Task: estimate the PBEsol on rescaled r2SCAN geometries result for a suspended (0001)-oriented film, 2.99 nm in thickness, of trigonal Cu₂Al₃ (space group P-3m1, No. 164) (30 atomic layers, Al termination top and bottom, bulk-truncated d12(Al–Cu) = 0.95 Å) (remark: not checked against measurements; run without spin, though it may be magnetic).
Answer: excess energy over the bulk crystal (0 K) 0.080 eV/atom and excess energy per nominal surface area (0 K) 1.33 J/m²

Task: estimate the RPBE on rescaled r2SCAN geometries result for a free-standing 1.02 nm diameter [10-10] nanowire of Ti (space group P63/mmc) (24 atoms per repeat) (remark: not checked against measurements).
Answer: excess energy over the bulk crystal (0 K) 0.816 eV/atom and excess energy per nominal surface area (0 K) 1.89 J/m²

Task: estimate the r²SCAN result for a freestanding [100]-oriented nanowire, 0.46 nm in diameter, of tetragonal ditungsten nitride (space group I4₁/amd, No. 141) (6-atom W₄N₂ repeat unit) (remark: not checked against measurements; magnetic here, unlike the bulk, perhaps spuriously).
Answer: excess energy over the bulk crystal (0 K) 1.728 eV/atom and excess energy per nominal surface area (0 K) 2.65 J/m²

Q: What does PBEsol on rescaled r2SCAN geometries give for a suspended (10-10)-oriented film, 0.44 nm in thickness, of trigonal tantalum heminitride (space group P-3m1, No. 164) (5 atomic planes thick, tantalum outermost on each side, initially 0.89 Å from the tantalum plane beneath) (remark: not checked against measurements)?
A: The excess energy over the bulk crystal (0 K, surplus atoms referred to Ta metal) is 1.099 eV/atom and the excess energy per nominal surface area (0 K, surplus atoms referred to Ta metal) is 2.95 J/m².

Q: What does PBEsol on rescaled r2SCAN geometries give for a freestanding [110]-oriented nanowire, 0.58 nm in diameter, of cubic triniobium aluminide (space group Pm-3n, No. 223) (11-atom Al₃Nb₈ repeat unit) (remark: not checked against measurements; partly reconstructed from the ideal cut)?
A: The excess energy over the bulk crystal (0 K, surplus atoms referred to Al metal) is 1.790 eV/atom and the excess energy per nominal surface area (0 K, surplus atoms referred to Al metal) is 2.39 J/m².